Simulation summary

formula & symmetry & functional & result \\
\hline
PbSrInSbO$_6$ & F-43m & PBEsol & atomic volume 13.6 Å3/atom \\
Al$_4$SSe$_5$ & C2/m & PET-OMAD-S (machine-learned potential) & bulk elastic modulus 55 GPa \\